Computed values

compound & symmetry & case & theory & remark & result \\
\hline
ScVSbO6 & C2/c & temperature: 300 K & r2SCAN+U & - & 50% quantile of the κ_L-weighted phonon frequency distribution 76 cm^-1; 90% quantile of the κ_L-weighted phonon frequency distribution 214 cm^-1 \\
CaNiO3 & P63mc & holes & r2SCAN+U+SOC & - & 900 K Seebeck coefficient when doped to 1e+18 carriers per cubic centimeter 708 μV/K; 900 K Seebeck coefficient when doped to 1e+19 carriers per cubic centimeter 511 μV/K; 900 K Seebeck coefficient when doped to 1e+20 carriers per cubic centimeter 315 μV/K; 900 K Seebeck coefficient when doped to 1e+21 carriers per cubic centimeter 140 μV/K \\
CaAl2O4 (calcium aluminum oxide) & P2_1/m & - & DFT-r2SCAN & - & ε(0) 9.8 \\
chalcopyrite AgAlS2 & I-42d & - & DFT-r2SCAN & - & wavenumber ν̃ of the most intense IR line 441 cm^-1; maximum IR mode intensity 563 km/mol; total infrared absorption intensity 1470 km/mol; frequency of the highest polar LO mode 492 cm^-1 \\
Ga4SnSb2Se & I-42m & - & r2SCAN+rVV10 & - & F_vib(50 K) 26 meV per atom; F_vib(100 K) 21 meV per atom; F_vib(200 K) -3 meV per atom; F_vib(298 K) -37 meV per atom; F_vib(600 K) -186 meV per atom; F_vib(1000 K) -443 meV per atom \\
TlBiS2 (thallium bismuth sulfide) & R-3m & electrons & r2SCAN+SOC & The undoped crystal's own electrons and holes change the coefficient by 10 μV/K or more up to 10¹⁹ per cm³ at 600 K and up to 10¹⁹ at 900 K, and the second set's often at heavier doping and lower temperature too. Those values hang on the gap, and on giving electrons and holes the same relaxation time. r2SCAN usually makes a gap too narrow. HSE06 gives these bands a gap of 0.27 eV & maximum PF/τ at room temperature 5.2 ×10¹⁰ W/(m K² s); maximum PF/τ at 600 K 20 ×10¹⁰ W/(m K² s); maximum PF/τ at 900 K 42 ×10¹⁰ W/(m K² s) \\
Ba3SiO & Imma & holes & r2SCAN+SOC & The undoped crystal's own electrons and holes change the coefficient by 10 μV/K or more up to 10¹⁸ per cm³ at 300 K, up to 10¹⁹ at 600 K and up to 10²⁰ at 900 K, and the second set's often at heavier doping and lower temperature too. Those values hang on the gap, and on giving electrons and holes the same relaxation time. r2SCAN usually makes a gap too narrow. HSE06 gives these bands a gap of 0.34 eV & 300 K Seebeck coefficient when doped to 1e+18 carriers per cubic centimeter 355 μV/K; 300 K Seebeck coefficient when doped to 1e+19 carriers per cubic centimeter 192 μV/K; 300 K Seebeck coefficient when doped to 1e+20 carriers per cubic centimeter 93 μV/K; 300 K Seebeck coefficient when doped to 1e+21 carriers per cubic centimeter 51 μV/K \\
spinel ZnAl2Se4 & - & - & DFT-HSE06 & - & high-frequency dielectric constant 6.91; index of refraction (n) 2.63; linear birefringence 0.000; normal-incidence reflectivity from ε_∞ 0.201; electronic contribution to the polarizability 23.5 Å³ per formula unit \\
YPtGa & Pnma & - & DFT-r2SCAN & - & average on-site harmonic force constant for yttrium 103 N/m; average on-site harmonic force constant for platinum 109 N/m; average on-site harmonic force constant for gallium 113 N/m \\
TlCu2TaS4 (thallium copper tantalum sulfide) & Ama2 & electrons & HSE06+SOC & - & 300 K Seebeck coefficient when doped to 1e+18 carriers per cubic centimeter -573 μV/K; 300 K Seebeck coefficient when doped to 1e+19 carriers per cubic centimeter -376 μV/K; 300 K Seebeck coefficient when doped to 1e+20 carriers per cubic centimeter -192 μV/K; 300 K Seebeck coefficient when doped to 1e+21 carriers per cubic centimeter -72 μV/K \\
FeTi4S8 (iron titanium sulfide) & C2/m & - & DFT-r2SCAN & - & K 59 GPa \\
MgHgSe2 & Cm & - & DFT-r2SCAN & signs depend on the cell's orientation & SHG coefficient d11 -45.5 pm/V; SHG coefficient d32 35.3 pm/V; SHG coefficient d12 27.1 pm/V; SHG coefficient d13 24.6 pm/V; SHG coefficient d33 -18.6 pm/V; SHG coefficient d31 -17.6 pm/V \\
Pd3S (palladium sulfide) & Cmcm & - & DFT-r2SCAN & - & electrical resistivity along the a axis at room temperature 18 uOhm cm; electrical resistivity along the b axis at room temperature 49 uOhm cm; resistivity ρ_c at room temperature 40 uOhm cm \\
Ba3(BO3)2 & R-3c & - & DFT-r2SCAN & - & ε(0) 11.1 \\
CoMnTeO6 & P4_2nm & - & r2SCAN+U & - & √⟨u_c²⟩ of O at 298 K 0.063 Å; square root of the mean-square displacement (MSD) of O along an axis normal to c at 298 K 0.076 Å \\
delta-Gd2Si2O7 & Pnma & - & DFT-r2SCAN & - & rms vibrational amplitude of O in the a direction at 298 K 0.088 Å; rms displacement of O along the b axis at 298 K 0.086 Å; √⟨u_c²⟩ of O at 298 K 0.087 Å \\
MgMnSc4S8 (magnesium manganese scandium sulfide) & R3m & temperature: 600 K & DFT-r2SCAN & - & third-order anharmonic force in classically sampled thermal configurations as a percent of the harmonic force 28; Γ_4ph as a percentage of Γ_total for heat-carrying phonons 12; tunnelling contribution as a percentage of thermal conductivity 18 \\
AuAsO3 & C2/m & holes & r2SCAN+SOC & The undoped crystal's own electrons and holes change the coefficient by 10 μV/K or more up to 10²⁰ per cm³ at 300 K, up to 10²⁰ at 600 K and up to 10²¹ at 900 K, and the second set's often at heavier doping and lower temperature too. Those values, of which some even have their sign reversed, hang on the overlap, and on giving electrons and holes the same relaxation time. r2SCAN can close a real gap. HSE06 gives these bands a gap of 0.30 eV & maximum PF/τ at room temperature 6.4 ×10¹⁰ W/(m K² s); maximum PF/τ at 600 K 9.3 ×10¹⁰ W/(m K² s); maximum PF/τ at 900 K 14 ×10¹⁰ W/(m K² s) \\
Hg3BeTe4 (mercury beryllium telluride) & P-43m & - & r2SCAN+rVV10 & - & mean linear expansion coefficient α at 100 K 4.0 ×10⁻⁶ K⁻¹; mean linear expansion coefficient α at 200 K 6.3 ×10⁻⁶ K⁻¹; mean linear expansion coefficient α at room temperature 7.1 ×10⁻⁶ K⁻¹; mean linear expansion coefficient α at 400 K 7.4 ×10⁻⁶ K⁻¹; mean linear expansion coefficient α at 500 K 7.6 ×10⁻⁶ K⁻¹; mean linear expansion coefficient α at 700 K 7.7 ×10⁻⁶ K⁻¹ \\
Ba2LaAsO6 & Fm-3m & temperature: 600 K & DFT-r2SCAN & - & third-order anharmonic force in classically sampled thermal configurations as a percent of the harmonic force 18; Γ_4ph as a percentage of Γ_total for heat-carrying phonons 26; tunnelling contribution as a percentage of thermal conductivity 19 \\
CuMg3O4 (copper magnesium oxide) & Pm-3m & - & DFT-r2SCAN & has imaginary modes; may be too low, without LO-TO splitting & high-frequency edge of the phonon DOS 609 cm^-1 \\
Ba3Sr9Al4O16F4 & P422 & - & DFT-r2SCAN & - & maximum Pockels coefficient r_max 0.24 pm/V; largest product of the cubed refractive index and the Pockels coefficient 1.42 pm/V; maximum n³r/ε with ε along the applied field 0.09 pm/V \\
pseudobrookite-type MgTi2O5 & - & holes & r2SCAN+SOC & - & maximum PF/τ at room temperature 29 ×10¹⁰ W/(m K² s); maximum PF/τ at 600 K 45 ×10¹⁰ W/(m K² s); maximum PF/τ at 900 K 51 ×10¹⁰ W/(m K² s) \\
BaPdO3 (barium palladium oxide) & P6_3mc & - & DFT-r2SCAN & - & high-frequency dielectric constant 5.30; ε_0 − ε_∞ 9.70; index of refraction (n) 2.30; linear birefringence 0.677; normal-incidence reflectivity from ε_∞ 0.155; electronic contribution to the polarizability 10.6 Å³ per formula unit \\